Simulation summary

We ran harmonic transition-state theory on RPBE//rev-vdW-DF2 on fluorine-assisted abstraction HCOOH* + F* → HCOO* + HF* on Mo(110) precovered with 7.1 F per nm² (lateral cell area: 1.12 nm²) (remark: the layer rearranges into a higher form than its reference, and a lower one may exist; an adsorbed state may be short-lived) and found that its log10 of the reverse rate constant in s⁻¹ at 300 °C, per site at unit coverages is 11.2.